Calculated properties

Within r2SCAN + spin-orbit coupling, Y2CoIr3P4 (P-4m2, No. 115) is found to have an orbital moments (spins along c, Co) of 0.035 μB and an orbital moments (spins along a, Co) of 0.028 μB.
Within G0W0@HSE06, Cs2AgBiCl6 double perovskite (Fm-3m) (on the r2SCAN+rVV10 structure) is found to have a theoretical least direct gap of 4.99 eV.
Sm5Rh4 (Pnma, No. 62) was studied in r2SCAN meta-GGA, where its energy above hull equals 0.0 meV/atom.
Within r2SCAN+U, Ag2MnTeO6 (R3, No. 146) (at 300 kelvin) is found to have a frequency below which heat is carried (50%) of 82 cm-1 and a frequency below which heat is carried (90%) of 321 cm-1.